Computed values

[PBE] MoHfSnSe6 [P3m1]: DOS near E_F (about ±0.2 eV) = 0.247 states/eV per atom
[PBEsol] ordered PtGe0.25Si0.75 [R3m]: DOS near E_F (about ±0.2 eV) = 0.225 states/eV per atom
[rVV10] SbNiTe3 [C2/m], at a pressure of 4.5 GPa: DOS near E_F (about ±0.2 eV) = 0.528 states/eV per atom
[WC] Mo2Ni [Fm-3m]: DOS near E_F (about ±0.2 eV) = 1.256 states/eV per atom, average Fermi velocity = 3.616 10⁵ m/s
[PBEsol] RuSi2 [Fm-3m], using the CoSi2 cell parameters: DOS near E_F (about ±0.2 eV) = 0.579 states/eV per atom, average Fermi velocity = 6.665 10⁵ m/s
[vdW-DF2] HfTi2CN2 [P3m1], +1% biaxial strain parallel to (0001): DOS near E_F (about ±0.2 eV) = 0.408 states/eV per atom, strain-induced change in total energy = 3.132 meV/atom, mean in-plane stress σ_∥ (positive = tensile) = 4.481 GPa
[BLYP] MoTa2N3 [P-6m2], at a pressure of 4 GPa (remark: doubtful: the average over energy may be far from the value at the Fermi level itself, and can even change the other way): DOS near E_F (about ±0.2 eV) = 0.414 states/eV per atom
[PBEsol] NiFeB2 [Pmc21] (remark: doubtful): DOS near E_F (about ±0.2 eV) = 0.226 states/eV per atom